formula  system  functional  remark  result
amorphous SiO$_{2}$ surface with an OH density of 4.1 nm⁻²  reaction O-[C3H9Si]* + RuCp2 → O-Ru(C5H5)* + [C3H9Si]C5H5 (RuCp2 = bis(cyclopentadienyl)ruthenium) at a full inhibitor layer of (dimethylamino)trimethylsilane (bound by SiMe3(NMe2) + H* → SiC3H9* + C2H7N; 2.8 per nm²), cell footprint 1.45 nm²  r2SCAN+rVV10  not checked against measurements; a higher saddle may lie on the way; one patch of a glass that a learned potential made; the slab has a lower form  apparent barrier (transition state vs. separated reactants) 3.53 eV; reaction barrier from the adsorbed state 4.06 eV
low-density amorphous structure of InGaZnO$_{4}$ at 5.24 grams per cubic centimetre  Ga atom (bonded to 4 O; 2.06 Å from the defect) at an O vacancy (charge +2; the missing O was bonded to 1 In, 1 Ga and 1 Zn; nearest metals Ga at 2.1 Å, In at 2.4 Å, Zn at 2.4 Å, Zn at 2.8 Å and In at 3.2 Å)  r²SCAN  such values missed their lab check; a learned potential made the glass  gallium-71 quadrupolar coupling C_Q -18.4 MHz; η (EFG) 0.69